{"compound": "ScZrMn4", "space_group": "F-43m", "method": "DFT (r2SCAN)", "R(450 nm) [%]": 52, "R(550 nm) [%]": 52, "R(633 nm) [%]": 56, "R(650 nm) [%]": 56}
{"compound": "Sc3PuS4", "space_group": "R-3m", "method": "DFT (r2SCAN)", "R(450 nm) [%]": 31, "R(550 nm) [%]": 54, "R(633 nm) [%]": 63, "R(650 nm) [%]": 64}
{"compound": "orthorhombic Cr-Co compound Cr3Co5", "space_group": "Cmmm, orthorhombic", "method": "DFT (r2SCAN)", "R(450 nm) [%]": 63, "R(550 nm) [%]": 60, "R(633 nm) [%]": 61, "R(650 nm) [%]": 61}
{"compound": "orthorhombic Cu-Ag-Au compound Cu3AgAu4", "space_group": "Pmma, orthorhombic", "method": "DFT (r2SCAN)", "R(450 nm) [%]": 54, "R(550 nm) [%]": 66, "R(633 nm) [%]": 71, "R(650 nm) [%]": 72}
{"compound": "cubic Mg-Ag-Au compound Mg2AgAu", "space_group": "Fm-3m, cubic", "method": "DFT (r2SCAN)", "R(450 nm) [%]": 84, "R(550 nm) [%]": 82, "R(633 nm) [%]": 71, "R(650 nm) [%]": 70}
{"compound": "La2AgAu4Ge3", "space_group": "P-4m2", "method": "DFT (r2SCAN)", "R(450 nm) [%]": 50, "R(550 nm) [%]": 55, "R(633 nm) [%]": 56, "R(650 nm) [%]": 56}
{"compound": "rhombohedral Ba2Pd6ZnP (barium palladium zinc phosphide)", "space_group": "R-3m, rhombohedral", "method": "DFT (r2SCAN)", "R(450 nm) [%]": 51, "R(550 nm) [%]": 50, "R(633 nm) [%]": 52, "R(650 nm) [%]": 53}
{"compound": "Y2Ga8Al", "space_group": "P4/mmm", "method": "DFT (r2SCAN)", "R(450 nm) [%]": 71, "R(550 nm) [%]": 74, "R(633 nm) [%]": 74, "R(650 nm) [%]": 73}
{"compound": "Ca6PdZn5", "space_group": "Cmmm", "method": "DFT (r2SCAN)", "R(450 nm) [%]": 47, "R(550 nm) [%]": 46, "R(633 nm) [%]": 60, "R(650 nm) [%]": 65}
{"compound": "orthorhombic Y-Ni-Au-Al compound Y2NiAuAl4", "space_group": "Amm2, orthorhombic", "method": "DFT (r2SCAN)", "R(450 nm) [%]": 51, "R(550 nm) [%]": 55, "R(633 nm) [%]": 58, "R(650 nm) [%]": 58}
{"compound": "orthorhombic ErSi (erbium silicide)", "space_group": "Pnma, orthorhombic", "method": "DFT (r2SCAN)", "R(450 nm) [%]": 46, "R(550 nm) [%]": 44, "R(633 nm) [%]": 42, "R(650 nm) [%]": 43}
{"compound": "monoclinic ordered La3GeSe1.5S0.5", "space_group": "C2/m, monoclinic", "method": "r²SCAN+rVV10", "R(450 nm) [%]": 28, "R(550 nm) [%]": 27, "R(633 nm) [%]": 30, "R(650 nm) [%]": 31}
{"compound": "Sc3PdGa2AlGe2", "space_group": "Amm2", "method": "DFT (r2SCAN)", "R(450 nm) [%]": 52, "R(550 nm) [%]": 51, "R(633 nm) [%]": 52, "R(650 nm) [%]": 52}
{"compound": "La2PtZn3Al4", "space_group": "P-4m2", "method": "DFT (r2SCAN)", "R(450 nm) [%]": 53, "R(550 nm) [%]": 56, "R(633 nm) [%]": 57, "R(650 nm) [%]": 56}
{"compound": "rhombohedral Ca2Pd6P (calcium palladium phosphide)", "space_group": "R-3m, rhombohedral", "method": "DFT (r2SCAN)", "R(450 nm) [%]": 44, "R(550 nm) [%]": 45, "R(633 nm) [%]": 45, "R(650 nm) [%]": 47}
{"compound": "tetragonal Nb-V-Sn compound NbV2Sn", "space_group": "P4/mmm, tetragonal", "method": "DFT (r2SCAN)", "R(450 nm) [%]": 52, "R(550 nm) [%]": 58, "R(633 nm) [%]": 56, "R(650 nm) [%]": 56}
{"compound": "orthorhombic Ca-Ag-Zn compound Ca3Ag3Zn8", "space_group": "Immm, orthorhombic", "method": "DFT (r2SCAN)", "R(450 nm) [%]": 68, "R(550 nm) [%]": 75, "R(633 nm) [%]": 77, "R(650 nm) [%]": 78}
{"compound": "hexagonal Sc2CSb", "space_group": "P63/mmc, hexagonal", "method": "DFT (r2SCAN)", "R(450 nm) [%]": 48, "R(550 nm) [%]": 51, "R(633 nm) [%]": 52, "R(650 nm) [%]": 53}
{"compound": "orthorhombic Sc-Au-Al compound Sc2AuAl3", "space_group": "Pmm2, orthorhombic", "method": "DFT (r2SCAN)", "R(450 nm) [%]": 47, "R(550 nm) [%]": 50, "R(633 nm) [%]": 53, "R(650 nm) [%]": 54}
{"compound": "orthorhombic La-Pd-In compound La2Pd4In3", "space_group": "Cmce, orthorhombic", "method": "DFT (r2SCAN)", "R(450 nm) [%]": 47, "R(550 nm) [%]": 50, "R(633 nm) [%]": 56, "R(650 nm) [%]": 57}
{"compound": "tetragonal Ca-Rh-Ag compound Ca5Rh2Ag", "space_group": "I4/mcm, tetragonal", "method": "DFT (r2SCAN)", "R(450 nm) [%]": 52, "R(550 nm) [%]": 54, "R(633 nm) [%]": 54, "R(650 nm) [%]": 54}
{"compound": "monoclinic Sc6SnSb5 (scandium tin antimonide)", "space_group": "C2/m, monoclinic", "method": "r²SCAN+rVV10", "R(450 nm) [%]": 43, "R(550 nm) [%]": 42, "R(633 nm) [%]": 43, "R(650 nm) [%]": 43}
{"compound": "tetragonal Co-Rh compound CoRh2", "space_group": "P4/nmm, tetragonal", "method": "DFT (r2SCAN)", "R(450 nm) [%]": 72, "R(550 nm) [%]": 76, "R(633 nm) [%]": 77, "R(650 nm) [%]": 77}
{"compound": "MgAg2Ga8", "space_group": "C2/m", "method": "DFT (r2SCAN)", "R(450 nm) [%]": 73, "R(550 nm) [%]": 71, "R(633 nm) [%]": 72, "R(650 nm) [%]": 72}